{"formula": "Ba2AlIrO6", "sg": "Fm-3m", "xc": "DFT-r2SCAN", "DOS at the Fermi level (SOC included) [per eV per atom]": 0.22}
{"formula": "PbSe (lead selenide)", "sg": "Pm-3m", "xc": "r2SCAN+rVV10", "DOS at the Fermi level (SOC included) [per eV per atom]": 0.37}
{"formula": "CoPt2", "sg": "Pnma", "xc": "DFT-r2SCAN", "DOS at the Fermi level (SOC included) [per eV per atom]": 0.69}
{"formula": "MnTeS2", "sg": "P2/m", "xc": "r2SCAN+rVV10", "DOS at the Fermi level (SOC included) [per eV per atom]": 0.19}
{"formula": "La6BiAs4", "sg": "Cmcm", "xc": "r2SCAN+rVV10", "DOS at the Fermi level (SOC included) [per eV per atom]": 0.42}
{"formula": "GaIrO4", "sg": "P2_1/c", "xc": "DFT-r2SCAN", "DOS at the Fermi level (SOC included) [per eV per atom]": 0.12}
{"formula": "PbSnPoSe", "sg": "R3m", "xc": "r2SCAN+rVV10", "DOS at the Fermi level (SOC included) [per eV per atom]": 0.012}
{"formula": "Sr2AgBi", "sg": "Fm-3m", "xc": "r2SCAN+rVV10", "DOS at the Fermi level (SOC included) [per eV per atom]": 0.02}
{"formula": "CaYIrO6", "sg": "P-31c", "xc": "DFT-r2SCAN", "DOS at the Fermi level (SOC included) [per eV per atom]": 0.39}
{"formula": "Bi3Sb", "sg": "R3m", "xc": "r2SCAN+rVV10", "DOS at the Fermi level (SOC included) [per eV per atom]": 0.04}
{"formula": "Ti3Te4", "sg": "C2/m", "xc": "DFT-r2SCAN", "DOS at the Fermi level (SOC included) [per eV per atom]": 0.63}
{"formula": "EuPb2P2", "sg": "R-3m", "xc": "r2SCAN+rVV10", "DOS at the Fermi level (SOC included) [per eV per atom]": 0.11}
{"formula": "SrLa4Bi5", "sg": "Immm", "xc": "r2SCAN+rVV10", "DOS at the Fermi level (SOC included) [per eV per atom]": 0.34}
{"formula": "LaMgPbH", "sg": "P4/nmm", "xc": "DFT-r2SCAN", "DOS at the Fermi level (SOC included) [per eV per atom]": 0.10}
{"formula": "MgPdIr2O6", "sg": "Cmmm", "xc": "DFT-r2SCAN", "DOS at the Fermi level (SOC included) [per eV per atom]": 0.51}
{"formula": "AgBiGeTe3", "sg": "P2_1/m", "xc": "r2SCAN+rVV10", "DOS at the Fermi level (SOC included) [per eV per atom]": 0.21}
{"formula": "Ba3YIr2O9", "sg": "P-3m1", "xc": "DFT-r2SCAN", "DOS at the Fermi level (SOC included) [per eV per atom]": 0.25}
{"formula": "Th2CH", "sg": "P3m1", "xc": "DFT-r2SCAN", "DOS at the Fermi level (SOC included) [per eV per atom]": 0.39}
{"formula": "RbCdInBi2", "sg": "I-4m2", "xc": "r2SCAN+rVV10", "DOS at the Fermi level (SOC included) [per eV per atom]": 0.15}
{"formula": "SrLa5Bi6", "sg": "C2/m", "xc": "r2SCAN+rVV10", "DOS at the Fermi level (SOC included) [per eV per atom]": 0.31}
{"formula": "Sc3AuCN", "sg": "P-3m1", "xc": "DFT-r2SCAN", "DOS at the Fermi level (SOC included) [per eV per atom]": 0.33}
{"formula": "Ba2GaIrO6", "sg": "Fm-3m", "xc": "DFT-r2SCAN", "DOS at the Fermi level (SOC included) [per eV per atom]": 0.23}
{"formula": "Li4Eu3Bi4", "sg": "Immm", "xc": "r2SCAN+rVV10", "DOS at the Fermi level (SOC included) [per eV per atom]": 0.45}
{"formula": "SrGa2Bi2", "sg": "P2/m", "xc": "r2SCAN+rVV10", "DOS at the Fermi level (SOC included) [per eV per atom]": 0.007}
{"formula": "SrPtBi2", "sg": "Cmmm", "xc": "r2SCAN+rVV10", "DOS at the Fermi level (SOC included) [per eV per atom]": 0.19}
{"formula": "Th3SnN3", "sg": "C2/m", "xc": "DFT-r2SCAN", "DOS at the Fermi level (SOC included) [per eV per atom]": 0.16}
{"formula": "antifluorite potassium hexabromoiridate(IV)", "xc": "r2SCAN+rVV10", "DOS at the Fermi level (SOC included) [per eV per atom]": 0.13}